Task: estimate the HSE06@PBE result for a sheet of Ge2SSe.
Answer: electron affinity (EA) 3.0 eV

Q: What does PET-OMAD-S (machine-learned potential) give for Mg5S3Se2 (I-4m2)?
A: The enthalpy of formation is -1.3 eV per atom.